Simulation summary

K6Tl2Sb3 in C2/c was studied in r²SCAN+rVV10, where its electrons per atom (filled shells, K 3p) equals 6.0, its band centre from the valence band top (filled shells, K 3p) equals -14.90 eV, its electrons per atom (filled shells, Tl 6s) equals 1.6, its band centre from the valence band top (filled shells, Tl 6s) equals -5.91 eV, its electrons per atom (filled shells, Tl 6p) equals 1.8 and its electrons per atom (filled shells, Sb 5s) equals 1.7.